{"compound": "Ca3Pd7Si4", "space_group": "C2/m", "method": "r²SCAN", "ε″ (interband, 0.5 eV)": 81, "ε″ (interband, 0.75 eV)": 54, "ε″ (interband, 1 eV)": 37, "ε″ (interband, 1.25 eV)": 29, "ε″ (interband, 1.5 eV)": 23, "ε″ (interband, 2 eV)": 15}
{"compound": "Ca2Co2RhIr2B4", "space_group": "Fmmm", "method": "r²SCAN", "ε_1 at 633 nm": 1.1, "absorptive part ε_2 of the complex permittivity for 633 nm light": 17}
{"compound": "Cs2US2Cl4", "space_group": "C2/m", "method": "r²SCAN+rVV10", "computed direct gap E_g,dir with spin-orbit coupling included [eV]": 1.15}
{"compound": "CuRuO3F", "space_group": "P-1", "method": "r²SCAN", "pressure coefficient of the band gap dE_g/dP [meV/GPa]": 6.4, "computed band gap volume deformation potential [eV]": -0.60, "computed slope of the minimum direct gap vs. ln(V/V_0) [eV]": -1.51, "relative change in magnetic moment per unit volumetric strain, (dM/M)/(dV/V)": 0.52, "bulk modulus under hydrostatic loading [GPa]": 94.2}